Computed values

| crystal | space group | system | method | calculated E$_{gap}$ [eV] |
|---|---|---|---|---|
| tetragonal GaLaSrO$_4$ | I4mm, no. 107 | (100) face, d$_{slab}$ = 7.7 Å | hybrid DFT (HSE06) | 4.07 |
| tetragonal Nb$_3$Ge$_2$ | P4/mbm, no. 127 | (100) face, d$_{slab}$ = 13.6 Å | hybrid DFT (HSE06) | 0.00 |
| ZnInPO | Pmc21 | - | r2SCAN+D3(BJ) | 0.00 |
| tetragonal Mo$_4$W$_4$Ta | I4/mmm, no. 139 | (100) face, d$_{slab}$ = 4.7 Å | r2SCAN+SOC | 0.00 |